DFT results

When $\mathrm{Zr_{i}}$ in monoclinic ZrO$_2$ (charge +1, spin 1/2, about C1 symmetry, nucleus: Zr with 7 O at 2.05 to 2.28 Å, 5.32 Å from the atom with the most spin) is calculated with PBEsol on HSE06 geometries, the net spin on the atom (in its Voronoi cell) is 0.007 electrons.
We ran PBEsol on HSE06 geometries on $\mathrm{Pt_{Si}}$ in diamond cubic Si (charge +1, spin 1/2, about C3v symmetry, nucleus: Pt with 4 Si at 2.36 to 2.37 Å, part of the defect, 2.37 Å from the atom with the most spin) and found that its net spin on the atom (in its Voronoi cell) is 0.164 electrons.
When $\mathrm{Fe_{i}}$ in β-Si$_3$N$_4$ (charge +2, spin 2, about Ci symmetry, nucleus: Si with 4 N at 1.70 to 1.77 Å, 2.83 Å from the atom with the most spin, mean of 2 alike, the lower in isotropic coupling's size of 2 such) is calculated with r2SCAN on HSE06 geometries, the net spin on the atom (in its Voronoi cell) is -0.003 electrons.
We ran r2SCAN on HSE06 geometries on $\mathrm{Sc_{Si}}$ in low quartz (SiO$_2$) (charge 0, spin 1/2, about C1 symmetry, nucleus: O with 1 Si at 1.59 Å and 1 Sc at 1.91 Å, 2.94 Å from the atom with the most spin) (remark: HSE06, which gave the structure, may spread the hole too far) and found that its net spin on the atom (in its Voronoi cell) is 0.126 electrons.
We ran r2SCAN on HSE06 geometries on $\mathrm{V_{Si}}$ in 4H-SiC (P6$_3$mc, no. 186) (4H polytype, charge -3, spin 1/2, on the quasi-cubic site of Si, about Cs symmetry, nucleus: C with 3 Si at 1.83 to 1.84 Å, with the most spin) and found that its net spin on the atom (in its Voronoi cell) is 0.637 electrons.
When C on N's site next to a vacancy of O in Si2N2O (Cmc21) (charge +2, spin 1/2, about C1 symmetry, nucleus: Si with 1 O at 1.62 Å, 2 N at 1.71 to 1.75 Å and 1 C at 1.80 Å, 1.8 Å from the atom with the most spin) is calculated with PBEsol on HSE06 geometries, the net spin on the atom (in its Voronoi cell) is 0.017 electrons.
When a vacancy of Si next to interstitial H in zinc-blende SiGe (F-43m) (an ordered alloy, charge 0, spin 1/2, about Cs symmetry, nucleus: Ge with 4 Si at 2.40 to 2.41 Å, 3.96 Å from the atom with the most spin, mean of 2 alike) is calculated with r2SCAN on HSE06 geometries, the net spin on the atom (in its Voronoi cell) is 0.037 electrons.
When Ti on Hf's site in HfZrO4 (Pc) (polar orthorhombic phase, Hf and Zr in alternate (001) planes, charge +1, spin 1/2, about C1 symmetry, nucleus: Hf with 7 O at 2.02 to 2.52 Å, 4.66 Å from the atom with the most spin) is calculated with r2SCAN on HSE06 geometries (remark: a lower, rearranged state exists), the net spin on the atom (in its Voronoi cell) is 0.000 electrons.
When a nearest-neighbor $\mathrm{V_{P}}$–$\mathrm{V_{In}}$ pair in zincblende InP (F-43m, no. 216) (charge +1, spin 1/2, about Cs symmetry, nucleus: P with 3 In at 2.51 to 2.53 Å, 3.98 Å from the atom with the most spin, mean of 2 alike) is calculated with PBEsol on HSE06 geometries, the net spin on the atom (in its Voronoi cell) is 0.040 electrons.
We ran PBEsol on HSE06 geometries on a nearest-neighbor $\mathrm{F_{i}}$–$\mathrm{N_{O}}$ pair in m-HfO$_2$ (charge -1, spin 1/2, on the O site with 3 Hf at a mean 2.08 Å, about C1 symmetry, nucleus: Hf with 6 O at 2.04 to 2.27 Å and 1 N at 2.15 Å, 2.15 Å from the atom with the most spin) (remark: this charge is never the stable one) and found that its net spin on the atom (in its Voronoi cell) is -0.004 electrons.
We ran DD-PBE0 on HSE06 geometries on $\mathrm{Ga_{i}}$ in zincblende GaP (F-43m, no. 216) (charge 0, spin 1/2, about Cs symmetry, nucleus: P with 4 Ga at 2.30 to 2.38 Å, 2.3 Å from the atom with the most spin) (remark: this charge is never the stable one; the state is in doubt) and found that its net spin on the atom (in its Voronoi cell) is 0.062 electrons.
When a nearest-neighbor $\mathrm{N_{i}}$–$\mathrm{N_{i}}$ pair in wurtzite GaN (P6$_3$mc, no. 186) (charge +1, spin 1/2, about C1 symmetry, nucleus: Ga with 4 N at 1.85 to 2.01 Å and 2 Ga at 2.72 to 2.73 Å, 1.85 Å from the atom with the most spin) is calculated with PBEsol on HSE06 geometries, the net spin on the atom (in its Voronoi cell) is 0.010 electrons.
When a nearest-neighbor $\mathrm{F_{i}}$–$\mathrm{V_{Ge}}$ pair in α-Ge (at the measured lattice, charge -2, spin 1/2, about C1 symmetry, nucleus: Ge with 4 Ge at 2.45 to 2.49 Å, 7.57 Å from the atom with the most spin) is calculated with DD-PBE0 on HSE06 geometries (remark: probably depends on the cell's size; sensitive to the k-mesh), the net spin on the atom (in its Voronoi cell) is 0.031 electrons.
We ran hybrid DFT (HSE06) on $\mathrm{Cu_{C}}$ in C (Fd-3m, no. 227) (charge -2, spin 1/2, about Cs symmetry, nucleus: Cu with 6 C at 1.78 to 2.49 Å, part of the defect and with the most spin) and found that its net spin on the atom (in its Voronoi cell) is 0.399 electrons, its net s spin on the atom (in its PAW sphere) is 0.001 electrons, its net p spin on the atom (in its PAW sphere) is 0.061 electrons and its net d spin on the atom (in its PAW sphere) is 0.303 electrons.